First-principles data

Hf6PdAs2 (P31m) | HSE06 | near-Fermi-level density of states (DOS, window half-width ≈ 0.4 eV): 0.438 states/eV per atom
TaWMo2N4 (P-3m1), Ti substituting for Mo, 1 in 8 | HSE06 | near-Fermi-level density of states (DOS, window half-width ≈ 0.4 eV): 0.260 states/eV per atom
Sc2AlSi2 (P4/mbm), Cd substituting for Al, 1 in 6 | r2SCAN+SOC | near-Fermi-level density of states (DOS, window half-width ≈ 0.4 eV): 0.333 states/eV per atom
In5FeY (P4/mmm, No. 123), neutral point defect B_i, 28-atom cell | HSE06 | near-Fermi-level density of states (DOS, window half-width ≈ 0.4 eV): 0.307 states/eV per atom | cell spin magnetic moment: 0.024 μ_B | largest single-site spin moment (m_max): 2.961 μ_B
HfY5P6 (C2/m, No. 12) | LDA | near-Fermi-level density of states (DOS, window half-width ≈ 0.4 eV): 0.179 states/eV per atom
U2RhC2 (I4/mmm) | LDA | near-Fermi-level density of states (DOS, window half-width ≈ 0.4 eV): 1.785 states/eV per atom | electron spin polarization in an energy window around E_F: 25.71 % | largest single-site spin moment (m_max): 0.467 μ_B
Cu14Au19Pt2 (P-1, No. 2), middle pair | r2SCAN | near-Fermi-level density of states (DOS, window half-width ≈ 0.4 eV): 0.293 states/eV per atom | energy of the pair relative to the two isolated defects: 0.019 eV
NaTmS2 (R-3m) | SCAN+rVV10 | near-Fermi-level density of states (DOS, window half-width ≈ 0.4 eV): 0.364 states/eV per atom | electron spin polarization in an energy window around E_F: -93.57 % | largest single-site spin moment (m_max): 1.912 μ_B
Co2AlSi (Fm-3m), neutral Si-on-Co antisite, 32-atom cell | r2SCAN | near-Fermi-level density of states (DOS, window half-width ≈ 0.4 eV): 0.209 states/eV per atom | electron spin polarization in an energy window around E_F: 41.49 % | cell spin magnetic moment: 9.864 μ_B | largest single-site spin moment (m_max): 0.800 μ_B
LaCoNi (P-6m2) | MVS (remark: doubtful: the average over energy may be far from the value at the Fermi level itself, and can even change the other way) | near-Fermi-level density of states (DOS, window half-width ≈ 0.4 eV): 1.270 states/eV per atom
PtNiAl3 (P3m1), neutral Al vacancy (site 6 of 9), 45-atom cell | r2SCAN | near-Fermi-level density of states (DOS, window half-width ≈ 0.4 eV): 0.266 states/eV per atom
Ti8CN4 (P-4m2), Hf substituting for Ti (site 4 of 4), 1 in 16 | r2SCAN+SOC | near-Fermi-level density of states (DOS, window half-width ≈ 0.4 eV): 0.498 states/eV per atom
Al3Ru6TaTi2 (P-3m1, No. 164) | r2SCAN+D3(BJ) | near-Fermi-level density of states (DOS, window half-width ≈ 0.4 eV): 0.654 states/eV per atom
Fe14AlSi (P4/mmm), Cr substituting for Fe (site 3 of 5), 1 in 28 | r2SCAN (remark: doubtful) | near-Fermi-level density of states (DOS, window half-width ≈ 0.4 eV): 0.617 states/eV per atom | electron spin polarization in an energy window around E_F: -42.12 % | cell spin magnetic moment: 66.3 μ_B | largest single-site spin moment (m_max): 2.848 μ_B
AlCu7 (Fm-3m, No. 225), neutral point defect v_Cu (next to 2 Al and 10 Cu), 32-atom cell | HSE06 | near-Fermi-level density of states (DOS, window half-width ≈ 0.4 eV): 0.230 states/eV per atom
ordered Zr1.5Ti1.5Ir (R32, No. 155) | HSE06 | near-Fermi-level density of states (DOS, window half-width ≈ 0.4 eV): 0.879 states/eV per atom